First-principles data

## CuNaCsI$_{3}$ in Cmcm, orthorhombic
DFT (r2SCAN) results
high-frequency dielectric constant ε$_{∞}$: 3.64

## cubic TaThN$_{3}$
DFT (r2SCAN) results
average volume per atom: 13.2 Å³ per atom